Calculated properties

Calculations on a neutral vacant Ni site (Vac_Ni) (next to 5 Au, 3 In and 3 Ni) in In₃Au₃Ni₃Pd in #156 (30-atom simulation cell, with respect to the elemental phases) with MS-B86bl (remark: doubtful: it includes the strain energy of another functional's geometry) yield a ΔEf of 0.54 eV. Calculations on the (10-10) surface of Cs2InBiI6 in R-3 (10.2 Å film) with DFT (LDA) yield an ionization potential of 5.52 eV. With DFT (LDA), we obtain for GaIrSc in #62 a DOS near EF (about ±0.4 eV) of 0.546 states/eV per atom. Calculations on a 2D slab of YFBr₂ in #71 (4L) with rVV10 yield an ionization potential of 7.43 eV. With DFT-PBEsol, we obtain for a (010) slab of ScLuY₂O₆ in #14 (t_film = 8.2 Å) an EA of 2.35 eV. With DFT-HSE06, we obtain for a (010) slab of BiIn in #59 (t_film = 16.9 Å) a vacuum work function of 3.99 eV. With DFT-HSE06, we obtain for a substitutional Ta impurity (Ta_Cr) (14-fold site) in A15 Cr (site fraction 1/32) a ΔE_sub of 0.56 eV. With r2SCAN+D3(BJ), we obtain for a (10-11) slab of AgYSSe in #166 (t_film = 11.2 Å) an EA of 3.70 eV. Calculations on Y2TaNbO8 in C2 with optB88-vdW yield a hole effective mass (harmonic mean over directions) of 1.832 m_e. Calculations on a (0001)-oriented slab of CuAu₃ (approximately 12 Å in thickness, {0001}-oriented in the parent hexagonal frame, palladium in place of the outermost gold) with vdW-DF3-opt2 yield a DOS near EF (about ±0.2 eV) of 0.436 states/eV per atom. Calculations on a (11-20) slab of PdBaP in #187 (t_film = 6.2 Å) with optPBE-vdW (remark: doubtful: it includes the strain energy of another functional's geometry) yield a surface energy of 0.90 J m⁻². Calculations on a (11-20) slab of Cr₂C in #166 (t_film = 6.9 Å) with DFT-r2SCAN (remark: doubtful: it includes the strain energy of another functional's geometry) yield a surface energy of 3.01 J m⁻². With DFT-HSE06, we obtain for Er substituting for La in orthorhombic LaGaO3 in Pnma (1 in 8) a calculated highest occupied to lowest unoccupied eigenvalue gap of 5.505 eV, a net magnetic moment of the simulation cell (spin only) of 3 μ_B and a maximum atom-resolved spin moment of 2.960 μ_B. Calculations on Mo substituting for P in PNF2 in Cmc21 (1 in 8) with HSE06+D3(BJ) (remark: doubtful) yield a calculated width of the largest electronic gap close to EF of 2.280 eV. Calculations on a sheet of HfS2Br2 in C2/m (1 layer) with DFT (LDA) yield an ionization potential of 6.25 eV. Calculations on TaO₂ in #88 with DFT-r2SCAN yield an atomic volume of 11.7 Å³/atom.